Calculated properties

HSE run on PbV2O6 (C2/m) finished: theoretical band gap energy Eg of the free-standing monolayer = 3.56 eV